Computed values

Tb3Co2Ge4 (space group C2/m, no. 12), (20-1) facet / DFT-r2SCAN / work function: 3.19 eV
ReGa2 (space group Fddd, no. 70), (001) facet / DFT-r2SCAN / N2 adsorption energy ΔE_ads in the molecular state from r2SCAN: -1.05 eV
La2SnO5 (space group Pnma), Se on Sn's site / the study of a defect in HSE06 (with r2SCAN's lattice and size correction) / depth of the defect donor level from the conduction band edge (HSE06 hybrid functional): 2.65 eV / ionisation energy of the defect's deepest level with respect to the nearer band edge (HSE06): 1.84 eV
CrOBr (chromium oxybromide) (space group Pmmn, no. 59) / r2SCAN+rVV10 / shear modulus of elasticity: 34 GPa / elastic modulus: 82 GPa